| crystal | symmetry | system | functional | result |
|---|---|---|---|---|
| YBi2ScO8 | C2/c | (22-1) surface | HSE06, as a correction to r²SCAN | EA (HSE06) 5.99 eV |
| pyrochlore LHO (110) surface | Fd-3m | - | HSE06, as a correction to r²SCAN | EA (HSE06) 0.72 eV; HSE06 ionization potential of the most stable surface 6.67 eV |